Computed values

Compound; Symmetry; Case; Method; Surface energy [J/m²]
tetragonal Zr3ZnIn2 (103); P4/mmm; terminated by Zr over ZrZnIn2; DFT-r2SCAN; 1.46
trigonal CaMn2P2 (10-11); P-3m1; terminated by Mn over P; DFT-r2SCAN; 0.76
orthorhombic perovskite LaScO3 (010); -; terminated by half a plane of LaO over O; DFT-r2SCAN; 1.91
monoclinic AgNiF5 (100); C2/c; terminated by F over F and AgNiF; r²SCAN+U; 0.38
orthorhombic Sr(N3)2 (010); Fddd; terminated by 2 N over SrN2; DFT-r2SCAN; 0.40
orthorhombic BaSO4 (210); Pnma; terminated by O over O and BaSO2; DFT-r2SCAN; 0.41
anti-Th3P4-type La4Sb3 (100); -; terminated by half a plane of Sb over 2 La; r²SCAN+rVV10; 1.10
trigonal Cd2SeS (11-20); P3m1; terminated by Cd2SeS over Cd2SeS; r²SCAN+rVV10; 0.47
hexagonal RbMg(CO3)F (10-10); P-62m; terminated by O over Rb; DFT-r2SCAN; 0.69
ZnC2O4; P21/c; (010) surface, ending in 2 O over C; DFT-r2SCAN; 0.25
monoclinic SrV(PO4)2 (101); C2/m; terminated by 2 O over 2 O and P; r²SCAN+U; 0.72
Lu2Si2O7; P43212; (001) surface, ending in half a plane of Lu2Si2O2 over O, O, O, O, O, Lu2Si2O2, O, O, O, O, O, Lu2Si2O2, O, O, O, O, O and Lu2Si2O2; DFT-r2SCAN; 1.29
orthorhombic AgPtAsS2 (100); Cmc21; terminated by AgPtAsS2 over AgPtAsS2; DFT-r2SCAN; 0.83
Co2HfGa; Fm-3m; (110) surface, ending in Co2HfGa over Co2HfGa; DFT-r2SCAN; 2.17
CaSnTeO6; P-31c; (0001) surface, ending in half a plane of Ca over 3 O; DFT-r2SCAN; 0.89
cubic TiV2O7 (100); Pa-3; terminated by O over V; DFT-r2SCAN; 0.40